With r2SCAN meta-GGA, we obtain for the hexagonal Ga3Ti3C5 (0001) surface (P63/mmc) a surface energy σ of 0.61 J/m^2. Calculations on cubic praseodymium zirconate (Pr2Zr2O7) (Fd-3m) with HSE06 hybrid DFT yield a V/N of 14.1 Å3/atom. With r2SCAN meta-GGA, we obtain for CaCdW2O8 (I-4) a weighted surface energy γ̄ (Wulff shape) of 0.63 J/m^2, a Wulff area fraction of the main facet family of 36 %, a flatness of the crystal's equilibrium form of 1.14, an elongation of the Wulff shape of 1, an equilibrium crystal shape (ECS) sphericity Ψ of 0.943 and a formation energy of a 5 nm nanoparticle of -2.397 eV/atom. With r2SCAN meta-GGA, we obtain for orthorhombic NiMg6O8 (Cmmm) a theoretical bandgap energy of 1.57 eV. Calculations on SrHgGe (P63mc) with r2SCAN meta-GGA yield a shear modulus G of 30 GPa and a Young's modulus of 73 GPa. Calculations on cubic Au16CrY15 (Fm-3m) with r2SCAN meta-GGA yield a compression modulus of 93 GPa. With MS2, we obtain for interstitial F in WMo (Fd-3m) a relaxation volume of one F interstitial of 11.5 Å^3 and a ΔM_tot of the cell on adding one F atom of 0.00 Bohr magnetons. Calculations on LaZnSbO (P4/nmm) with the study of doping limits (r2SCAN, against HSE06's band edges) yield a p-type doping limit above the VBM of -0.97 eV and an n-type dopability limit below the conduction-band minimum (CBM) of 0.03 eV. Calculations on triclinic TiBa4N4 (P-1) with HSE06 hybrid DFT yield a theoretical bandgap energy of 1.67 eV. With r2SCAN+rVV10, we obtain for tetragonal In3Hg2Ag3Se8 (P-4) a net spin moment of 0.00 μB per atom. With r2SCANh, we obtain for monoclinic Al8Cd16Ag8TeS31 (Cm) a V/N of 23.5 Å3/atom. Calculations on orthorhombic Zr8Cr8Ag7TlS32 (Fmm2) with r2SCAN meta-GGA yield a V/N of 20.9 Å3/atom.